DFT results

hybrid DFT (HSE06) gives PtCuGaAl (F-43m) (remark: without LO-TO splitting) a highest-frequency Γ mode without LO–TO splitting of 255 1/cm.
TASK gives orthorhombic hydrogen chloride (No. 62) (at 6 GPa) a hole eff. mass (directional harmonic avg.) of 1.171 m_0.
hybrid DFT (HSE06) gives TiPtPb (F-43m) a volume per atom of 20.5 Å³ per atom.
hybrid DFT (HSE06) predicts that orthorhombic In₂Te (No. 42) has a density of states N(E) averaged over approximately EF ± 0.2 eV of 0.241 states/eV per atom and a Fermi-surface average of vF of 7.756 10⁵ m/s.
PET-OMat-S+D3(BJ) (machine-learned potential) gives triclinic C₃H₅N₉ (No. 2) (-2% biaxial strain in the (001) plane) a strain energy of 1.328 meV/atom and a mean in-plane normal stress in the tension-positive convention of -1.129 GPa.
hybrid DFT (HSE06) gives MgAg2SnTe3Se (Amm2) (Cm order with 42% unlike pairs) (remark: doubtful: it includes the strain energy of another functional's geometry) an energy relative to the Cm ordering with 50% unlike pairs of 6.912 meV/atom.
DFT (PBEsol) gives orthorhombic BaIrGa₂ (No. 63) a formation energy of -0.50 eV atom⁻¹.
DFT (r2SCAN) gives monoclinic Y₂Pt₆Al (No. 12) (+1.5% biaxial strain in the (001) plane, other dimensions held) an average nearest-neighbor distance ⟨dNN⟩ of 2.605 Å, a minimum first-shell distance around Y of 2.993 Å and a maximum distance from Y to its first-shell neighbors of 3.707 Å.
DFT (r2SCAN) predicts that orthorhombic Al₄N₂AsSb (No. 25) (-2% biaxial strain in the (100) plane) (remark: doubtful: the k-mesh, or the interpolation on it, may be too coarse) has a strain energy of 6.998 meV/atom and a mean in-plane normal stress in the tension-positive convention of -2.168 GPa.
rVV10 predicts that monoclinic C₄H₁₀Cl₂N₁₀Zn (No. 15) (+2.4% biaxial strain in the (001) plane) (remark: doubtful: two programs disagree under rVV10) has an effective mass of electrons of 6.92 m_0.
SevenNet-0 (machine-learned potential) gives trigonal Ta₃V₇FeAl (No. 156) (remark: without LO-TO splitting) a highest-frequency Γ mode without LO–TO splitting of 243 1/cm.
hybrid DFT (HSE06) gives tetragonal Rb₂TiBrCl₅ (No. 107) a cell length a of 7.236 Å, a lattice parameter c of 10.27 Å, a ρ of 2.939 g cm⁻³, an average nearest-neighbor distance ⟨dNN⟩ of 2.642 Å, a minimum first-shell distance around Ti of 2.332 Å and a maximum distance from Ti to its first-shell neighbors of 2.532 Å.